First-principles data

ZrIrPtZn (space group I-4m2), (100) surface, 10.2 Å film by r2SCAN → work function φ 4.26 eV
vanadium monoxide(100) slab (space group P4/nmm), 4.2 Å film by WC → work function φ 3.37 eV
Ca4 N1 Pd2(100) slab (space group I4/mmm), 4.7 Å film by PBEsol → work function φ 2.74 eV
Ti3Ru4Al (space group I4/mmm), (100) surface, 8.6 Å film by HSE06 → work function φ 4.50 eV
Co1 Pd1 Ti2(110) slab (space group P4/mmm), 7.9 Å film by r2SCAN+rVV10 (remark: doubtful) → work function φ 4.15 eV
Al1 Mg1 Ni2(110) slab (space group P4/mmm), 6.1 Å film by mBEEF → work function φ 4.47 eV
In1 O4 W1(010) slab (space group Cmmm), 10.5 Å film by PBEsol → work function φ 4.43 eV
Ru5 Si4 Ta1(101) slab (space group P4/mmm), 5.7 Å film by HSE06 → work function φ 4.61 eV
Cu1 Ni4 Se8(001) slab (space group F-43m), 4.9 Å film by r2SCAN+rVV10 → work function φ 5.49 eV
Ge1 Ni3(100) slab (space group I4/mmm), 5.4 Å film by PBEsol → work function φ 4.88 eV
Mn3 Ni2(101) slab (space group P4/mmm), 10.8 Å film by PBEsol (remark: doubtful) → work function φ 4.23 eV
FeIr2Ni8 (space group C2/m), (001) surface, 10.9 Å film by r2SCAN → work function φ 4.55 eV